* Ru₂CoAl₃ (space group P4/mmm), (101) surface plane, 5.6-Å-thick slab: HSE (remark: doubtful: it includes the strain energy of another functional's geometry) surface energy 2.9 J m⁻²
* CaCuSn (space group P4/nmm), (100) surface plane, 8.9-Å-thick slab: HSE work function φ 3.8 eV
* Sr2Zn2GeSn (space group P-6m2), Si substituting for Ge, 1 in 4: HSE DOS within ~0.4 eV of EF 0.218 states/eV per atom
* YbGa (space group Pm3̄m), (110) surface plane, 12.4-Å-thick slab: GGA-PBEsol (remark: doubtful: two programs disagree under PBEsol) DOS within ~0.2 eV of EF 0.462 states/eV per atom
* TaNbCo₃Cu (space group Amm2), molybdenum dopant on a tantalum site, 1 out of 6: PET-OMAD-S (machine-learned potential) ΔE_sub 0.5 eV
* Ti₂Si₃Ge (space group C2): r²SCAN DOS within ~0.4 eV of EF 0.338 states/eV per atom, energy of mixing ΔE_mix (reference states: TiSi₂ and TiGe₂, both in space group Fddd) 19.23 meV per atom
* YS2 (space group P21/c), (001) surface, 7.7 Å film: HSE calculated bandgap 3.0 eV
* Ca₂CuFeO₃S (space group P4/nmm), (100) surface plane, 9.4-Å-thick slab: HISS (remark: doubtful: the run may have ended in a false, metastable or unconverged electronic or spin state) net magnetization 0.5 Bohr magnetons per atom